Simulation summary

| formula | system | theory | remark | transition level above valence band of amorphous In2O3 (0/-1) [eV] |
|---|---|---|---|---|
| near-interfacial O_i defect in an a-HfO2/a-In2O3 stack | 3.4 Å deep in the a-HfO2 layer measured from interface 2, with bonds to 3 Hf and 1 O when charged 0, and to 3 Hf when charged -2 | r²SCAN | one site in one model; one charge is only metastable; the same calculation in HSE06 missed its lab check | 1.72 |